[r2SCAN+rVV10] GaN(0001), with three Cl for every four top Ga atoms, ligand transfer Cl* + HCOOH → HCOO* + HCl, which hands HCOO to a top Ga atom (originally bonded to 3 N and 2 Cl), 1.05 nm² cell (remark: not checked against measurements; includes a rearrangement after desorption; other bonds change too; the polar slab has an unscreened field; the product has a lower form): ΔE_des of the gaseous product = 0.02 eV